Simulation summary

According to detailed balance with unit sticking on optB88-vdW//rev-vdW-DF2, AlBr adsorbed on Mo(111) (remark: the same calculation in rev-vdW-DF2 missed its lab check on binding energies; some starts fell apart, so it may be short-lived) has a lg(k_des/s⁻¹) at T = 200 °C of -20.6, a lg(k_des/s⁻¹) at T = 300 °C of -14.2 and a lg(k_des/s⁻¹) at T = 400 °C of -9.8.